Calculated properties

[r2SCAN-D4/SMD//B3LYP-D4] the aqueous cleavage of the Ge-Si bond of Ge(SiH3)3-SiH3 (a cluster model of SiGe) by HF with H3O⁺, 3 further explicit waters, etchant at 1 mol/L, its parts already together, direct path with no adduct (remark: this method missed its lab check; the change with temperature is unreliable; a lower path may exist; ωB97M-V's barriers for Ge and SiGe are far above those from measured etch rates): per-bond log10 TST rate (rate in s⁻¹) for 1 M preassociated etchant at T = 80 °C = -17.2
[rev-vdW-DF2] F adatom on freestanding monolayer 2H-WSe₂ under 4% biaxial tensile strain (remark: the same atoms are lower as another defect; such values missed their lab check): charge-state transition level (+/0) referenced to the VBM = 0.10 eV, charge-state transition level (+/0) under the CBM = 1.00 eV, ε(+1/0) vs. vacuum = -5.33 eV
[HSE] substitutional nitrogen on the silicon site in the vicinity of the polar-face 4H-SiC/SiO₂ interface, 0.6 Å from the SiO₂/4H-SiC(0001̄) interface (C face, interface 2), on the SiC side, site bonded to 4 C (remark: one site in one model; includes a wider rearrangement of the stack; its depth differs with its charge; this method missed its lab check): Hubbard U of the defect level, U_eff, with q = +2 as the middle charge state = 0.65 eV, Hubbard U of the defect level, U_eff, with q = +1 as the middle charge state = 2.60 eV
[rev-vdW-DF2] SiH₃SiH₂SiH₂* on NbSi₂(101̄2) (Si-terminated) with 9.1 Cl per nm² pre-adsorbed, supercell area of 1.53 nm² (remark: the surface itself rearranges; the layer rearranges into a higher form than its reference, and a lower one may exist; the layer has a lower arrangement that the search missed; the search may have missed a lower arrangement of the layer; may include a further rebuilding of the surface): shortest Si_ads–Si_surf distance = 2.38 Å, d_max(Si-H) within the adsorbate = 1.50 Å, longest Si-Si bond length in the adsorbate = 2.36 Å
[HSE06+D3(BJ)] V_O near the interface of amorphous HfO₂ deposited on monolayer WSe₂, 4-coordinated site (all Hf) in amorphous HfO₂, 4.6 Å away from interface 1 (remark: one site in one model; shallow levels aren't counted; a lower structure may be missing): energetically favored charge state with EF at the top of the valence band of monolayer WSe₂ = 2 e, stable defect charge at EC − EF = 0 in 1L WSe₂ = 0.00 e
[rev-vdW-DF2] HCOOH(ad) → CHOH(ad) + O(ad) on EtCp/Ir(211) (EtCp precoverage 1.6 × 10¹⁴ cm⁻²), supercell area of 1.82 nm² (remark: this method missed its lab check on clean surfaces' barriers; the clean surface's cell may differ in width): transition-state energy relative to that on the clean surface, both referenced to the gas phase = 0.04 eV
[rev-vdW-DF2] Ni(CH₃N(CH₂)CH₂CH₂N(CH₃)CH₃)(ads) on NiAl(100) with outermost Al layer: q_ads (Bader) = -2.32 e, ΔWF on adsorption, 1.0 nm² per adsorbate = -1.42 eV, highest-frequency harmonic mode of the adsorbate = 3047 cm⁻¹
[ωB97X-D3(BJ)] the gas-phase protolysis Ti(CH3O)Cl3 + CH3OH → Ti(CH3O)2Cl2 + HCl: d(Ti-Cl) for the reacting bond of reactant 1 = 2.18 Å, Mayer bond order (MBO) of the reactive Ti–Cl bond in the first reactant = 1.10, Hirshfeld atomic charge on titanium in reactant 1 = 0.48 e, length of the reacting H–O bond in the second reactant = 0.96 Å, BO_Mayer(H–O) of the reacting bond in reactant 2 = 0.98
[ωB97M-V/SMD//B3LYP-D4] first transition state in the aqueous oxidation of the Si-H bond of Si(OH)3-H by H2O2 with HF, 3 further explicit waters, etchant at 1 mol/L, its parts already together, multistep oxidation; at this point: Si-O forms and H transfer: bond order (Wiberg) of the Si–H linkage to the departing fragment = 0.82, IAO charge on the central Si atom = 1.64 e, q_IAO(leaving H) = -0.23 e, Wiberg index of the developing Si···O bond = 0.37
[DD-r2SCAN] zircon-type hafnium orthosilicate, Sc-on-Hf substitution, M_tot = 2 μ_B at q = +1, M_tot = 1 μ_B at q = 0 (remark: the same atoms are lower as another defect; such values missed their lab check): effective phonon energy ħΩ in charge state +1, along the +1/0 configuration coordinate = 34 meV, lattice relaxation energy in charge state 0, starting from the relaxed structure of charge state +1 = 1.46 eV, HR factor, q = 0, starting at the q = +1 geometry = 32, effective phonon energy ħΩ in charge state 0, along the +1/0 configuration coordinate = 40 meV, emission linewidth at 0 K for electron capture by the +1 charge state = 0.57 eV
[rev-vdW-DF2//r2SCAN+rVV10] clean Si(111)-2×2 with adatoms, reaction Si3H8(g) → SiH(SiH3)2* + H* (dissociative adsorption; SiH(SiH3)2 goes to the Si adatom and H to the Si rest atom) at an adatom and the nearest rest atom (bare Si and bare Si), cell area 1.54 nm² (remark: r2SCAN+rVV10 missed its lab check on barriers): activation energy Ea measured from the adsorbed state = 0.55 eV, energy of the activated complex with the isolated reactants taken as zero = 0.06 eV, ΔE‡_rev = 2.09 eV, overall kinetic barrier (largest E_later − E_earlier over all pairs of states) = 0.55 eV
[RPBE on r2SCAN geometries] carborundum [P6₃mc, no. 186], recoiling C atom, one simulation of a 67.5 eV primary knock-on atom with 4 bonds to Si on one of the crystallographically distinct 4H sites, supercell of 192 atoms at 0 K, launched in the [0.01 0.04 -0.05 1] direction, 69° from head-on to a bonded atom, along a line missing the silicon atom 3.1 Å ahead by 0.1 Å (remark: not checked against measurements): stored energy of the relaxed damage = 5.46 eV
[PBEsol on HSE06 geometries] anatase titania, Ni-on-Ti substitution, charge -2, spin 1, about D2d symmetry, nucleus: Ni with 6 O at 2.01 to 2.09 Å, part of the defect and with the most spin (remark: not checked against measurements): CQ(⁶¹Ni) = -0.13 MHz
[rev-vdW-DF2] reaction NiH(tmeda)Cl* + H* → Ni(tmeda)Cl* + H2* on Al-terminated Ni2Al3(10-11), tmeda: tetramethylethylenediamine (remark: this method missed its lab check): transition-state energy relative to the separately adsorbed reactants = 1.42 eV
[ωB97M-V//ωB97X-D3(BJ)] the gas-phase dissociation HfF3(NMe2)⁺ → HfF3 + NMe2⁺ (rearranged) (remark: not checked against measurements; a structure keeps a stray imaginary mode): ΔE of dissociation at 0 K = 1.35 eV
[r²SCAN] V [Im-3m], interstitial B, most stable site, B next to 6 V, B taken from α-rhombohedral B (remark: this method missed its lab check on heats of solution; run without spin, though r2SCAN would give the crystal moments): solution energy without ZPE correction = 0.03 eV
[r2SCAN+rVV10] Rh(001)/P4mm-PbTiO₃(001)/Rh(001) junction in short circuit, N = 16 cation planes, terminations TiO₂ (bottom) and PbO (top), Rh electrodes, fcc, in-plane lattice set by the film, sharp interfaces, single domain, P away from the top interface (remark: not checked against measurements): εzz at the film center (relative to bulk at the same in-plane lattice) = -2.8 %, bulk-averaged out-of-plane polar cation–anion offset Δz_bulk = 0.41 Å
[r2SCAN+rVV10] single platinum adatom supported on monolayer SnS₂ in the 1T phase: nearest-neighbor S distance at the saddle point of the minimum-barrier hop = 2.30 Å, elevation above the unadsorbed surface's outermost atom at the activated state of the easiest hop = 1.00 Å, Bader charge at the saddle point of the lowest-barrier hop = 0.05 e, magnitude of the adatom's Hirshfeld magnetic moment (spin only) at the easiest hop's transition state = 0.00 μ_B
[ωB97M-V//r2SCAN+rVV10] otherwise clean GaN(101̄0) surface, reaction H* + H* → H2(g) (recombinative desorption) at two top atoms that face each other across a trough (Ga-H and N-H), 1.32 nm² supercell (remark: r2SCAN+rVV10 missed its lab check on barriers): activation energy = 1.61 eV, reverse activation barrier measured from the adsorbed final state = 0.27 eV, effective energy barrier including the desorption step (largest climb from any state to any later state) = 1.61 eV
[LAK on r2SCAN geometries] amorphous ternary oxide containing indium and zinc in a mole ratio of 1 to 5, O atom (bonded to 1 In and 3 Zn; to 1 In and 2 Zn without the defect; 2.98 Å from the defect) at an O vacancy (charge 0; the missing O was bonded to 2 In and 2 Zn; nearest metals In at 1.7 Å, Zn at 1.9 Å, Zn at 2.1 Å, In at 2.9 Å and Zn at 3.2 Å) (remark: such values missed their lab check; a learned potential made the glass; it may ionize in a larger cell; the sign means little, as η is near 1): C_Q(¹⁷O) = -1.25 MHz
[r2SCAN on HSE06 geometries] zinc-blende Si₀.₅Ge₀.₅, B-on-Ge substitution paired with a F interstitial defect, an ordered alloy, charge -1, spin 1/2, about Cs symmetry, nucleus: Si with 4 Ge at 2.39 to 2.40 Å, 5.51 Å from the atom with the most spin (remark: this charge is never the stable one; probably depends on the cell's size; the isotropic part lacks core polarization): isotropic part of the ²⁹Si hyperfine tensor = -48.8 MHz, ²⁹Si dipolar hyperfine coupling T (A∥ = a_iso + 2T) = -3.41 MHz
[r2SCAN with half a core hole] amorphous indium gallium zinc oxide with an atomic ratio of In:Ga:Zn = 1:3:6, O atom (neighbours Ga at 1.88 Å (which has 4 O), Zn at 2.00 Å (4 O), Zn at 2.04 Å (4 O), Zn at 2.10 Å (4 O)), quenched, defect-free, sample ID 7, 1 eV broadening applied, energy calibrant: measured ZnO peak (remark: such values missed their lab check; a learned potential made the glass): O K-edge absorption onset at a cross section of 0.25 Mb = 532.37 eV, normalized first moment of the O K-edge XAS spectrum over 528–548 eV = 538.87 eV, energy of the absorption maximum in the single-peaked O K-edge spectrum = 536.9 eV
[r2SCAN ΔSCF on r2SCAN+rVV10 geometries] (110) surface of molybdenum with a 2×1 superstructure of oxygen in threefold hollows at half-monolayer coverage, Cl atom (bonded to 3 Mo of the surface) of reacted ClF3 (split into Cl (on Mo) and 3 × F (on Mo)), adsorption density 0.89 nm⁻² (remark: not checked against measurements; other products may be lower): work-function-corrected Cl 2p3/2 binding energy shift vs. Cl with 3 bonded F neighbours in ClF₃ vapour (Φ of the adsorbate-free surface added) = -9.00 eV, initial-state Cl 2p3/2 binding energy shift (vs. Cl bound to 3 F in gaseous ClF₃, work function of the adsorbate-free surface added) = -5.17 eV, final-state (FS) term of the Cl 2p3/2 CLS (ref. Cl bound to 3 F in ClF₃ gas, adsorbate-free surface WF added) = -3.83 eV
[r2SCAN with half a core hole] amorphous ternary oxide containing gallium and zinc in a mole ratio of 2 to 1, O atom (of a hydroxyl; neighbours Ga at 1.89 Å (which has 4 O), Zn at 2.15 Å (4 O), Zn at 2.15 Å (5 O); H at 0.977 Å; 0.98 Å from the defect) at interstitial H (charge +1; as a hydroxyl; nearest metals Ga at 2.3 Å, Zn at 2.6 Å, Zn at 2.6 Å, Ga at 3.1 Å and Zn at 3.1 Å), spectral broadening 1 eV, measured ZnO peak used as the energy calibration standard (remark: not checked against measurements; a learned potential made the glass): O K-edge XANES peak height (absolute cross section, peak 1 of 2) = 1.47 Mb, absolute height of the 2nd of 2 peaks in the oxygen K-edge absorption spectrum = 1.33 Mb